Computed values

r2SCAN+rVV10 gives AlN(11-20) (P63mc) on top of TiAl(101) (P4/mmm) (remark: this method missed its lab check) a film's out-of-plane static permittivity of 7.85.
r2SCAN+rVV10 gives Si2CN4(100) (Aea2) on top of Co(10-11) (P63/mmc), which rearranged (remark: this method missed its lab check) a film's out-of-plane static permittivity of 5.12.
r2SCAN+rVV10 predicts that MgAl2O4(110) (Fd-3m) on top of Mo(110) (Im-3m) (remark: this method missed its lab check) has a film's out-of-plane static permittivity of 7.92.
r2SCAN+rVV10 predicts that ZrO2(110) (Fm-3m) (distorted by relaxation) on top of NiAl(110) (Pm-3m) (remark: it rests on a soft mode; this method missed its lab check) has a film's out-of-plane static permittivity of 31.2.
r2SCAN+rVV10 predicts that ZnGa2O4(100) (Fd-3m) on top of RuAl(100) (Pm-3m) (remark: this method missed its lab check) has a film's out-of-plane static permittivity of 10.5.
r2SCAN+rVV10 gives ZnGa2O4(100) (Fd-3m) on top of Rh(100) (Fm-3m) (remark: this method missed its lab check) a film's out-of-plane static permittivity of 10.5.
r2SCAN+rVV10 gives La2O3(0001) (P-3m1) on top of WN(10-10) (P-6m2) (remark: this method missed its lab check) a film's out-of-plane static permittivity of 25.3.
r2SCAN+rVV10 predicts that HfZrO4(001) (P21) on top of TiC(100) (Fm-3m) (remark: this method missed its lab check) has a film's out-of-plane static permittivity of 19.9.